* NbWCo₆ intermetallic (P-3m1, trigonal): PBEsol formation energy -0.19 eV/atom
* HgBiAsSe (R3m, rhombohedral): r²SCAN+D3(BJ) (remark: doubtful: it includes the strain energy of another functional's geometry) formation energy -0.01 eV/atom
* Fe₇Co₅PdNi intermetallic (P4mm, tetragonal): PET-OMat-S (machine-learned potential) formation energy -0.02 eV/atom
* Co₃Cu₅ intermetallic (P4/mmm, tetragonal): LDA (remark: doubtful: it includes the strain energy of another functional's geometry) formation energy 0.15 eV/atom
* Nb₃Al₂Mo₄ intermetallic (P-3m1, trigonal): HSE06 formation energy -0.13 eV/atom
* TlInAl₂Po₄ (P4/nbm, tetragonal): r2SCAN formation energy -0.32 eV/atom
* cesium potassium vanadium iodide Cs₂KVI₆ (Fm-3m, cubic): MACE-MPA-0 (machine-learned potential) formation energy -1.24 eV/atom
* Zr₂MnPt₉ intermetallic (P4/mmm, tetragonal): rSCAN (remark: doubtful: it includes the strain energy of another functional's geometry) formation energy -0.92 eV/atom
* HfZr2In (P4/mmm): r2SCAN formation energy -0.26 eV/atom
* magnesium mercury zinc selenide MgHg₂Zn₂Se₅ (C222₁, orthorhombic): PBEsol formation energy -0.57 eV/atom
* InSbS₂ (P2/m, monoclinic): BEEF-vdW (remark: doubtful: it includes the strain energy of another functional's geometry) formation energy -0.34 eV/atom
* CuGa₂PSe₂ (I-4m2, tetragonal): WC (remark: doubtful: it includes the strain energy of another functional's geometry) formation energy -0.42 eV/atom
* PbSn4Te5 (I4/m): WC (remark: doubtful: it includes the strain energy of another functional's geometry) formation energy -0.30 eV/atom
* Sn₂ZrS₄Te₂ (P-3m1, trigonal): r²SCAN+rVV10 formation energy -0.78 eV/atom
* titanium vanadium carbide TiV₂C₂ (Immm, orthorhombic): r²SCAN+rVV10 (remark: doubtful: it includes the strain energy of another functional's geometry) formation energy -0.77 eV/atom
* CsPdAu3C6N6 (P312): TPSS (remark: doubtful: it includes the strain energy of another functional's geometry) formation energy 0.31 eV/atom
* hafnium tantalum nitride HfTa₂N (Cmc2₁, orthorhombic): r2SCAN formation energy -0.83 eV/atom
* NbMo₂Se₂Te₄ (P3m1, trigonal): r²SCAN+rVV10 formation energy -0.52 eV/atom
* HfGeO₄ (Cmmm, orthorhombic): MS2 (remark: doubtful: it includes the strain energy of another functional's geometry) formation energy -2.53 eV/atom
* Fe13CoIr2 (P4/mmm): r2SCAN formation energy -0.12 eV/atom
* tin germanide SnGe₁₁ (C222, orthorhombic): PET-OMat-S (machine-learned potential) formation energy 0.02 eV/atom
* barium yttrium selenide BaY₂Se₃ (P-3m1, trigonal), P3m1 order with 17% unlike pairs: r2SCAN formation energy -2.11 eV/atom
* Nb₄Pt₃Rh intermetallic (Pmmm, orthorhombic): PBEsol formation energy -0.63 eV/atom
* Pb2ZnS2Se (Cmc21): r2SCAN formation energy -0.63 eV/atom
* cobalt nickel germanide Co₆NiGe₄ (P3m1, trigonal): HSE06 (remark: doubtful) formation energy -0.15 eV/atom
* Cs₂NaMnClF₅ (I4mm, tetragonal): r2SCAN formation energy -2.82 eV/atom
* Ti₆PtIn intermetallic (Pm-3, cubic): HSE06 formation energy -0.41 eV/atom
* Lu₆P₂SbAs₃ (Cm, monoclinic): BEEF-vdW (remark: doubtful: it includes the strain energy of another functional's geometry) formation energy -1.34 eV/atom
* MoCrPt₆ intermetallic (P4/mmm, tetragonal): SevenNet-l3i5 (machine-learned potential) formation energy -0.25 eV/atom
* Fe5Al2Si (Fmmm): PET-OMat-S (machine-learned potential) formation energy -0.33 eV/atom
* CaIr₂Ga₂ intermetallic (P4/mbm, tetragonal): r2SCAN formation energy -0.60 eV/atom
* Ag3CuTl4Te8 (P-4): revTPSS (remark: doubtful: it includes the strain energy of another functional's geometry) formation energy -0.01 eV/atom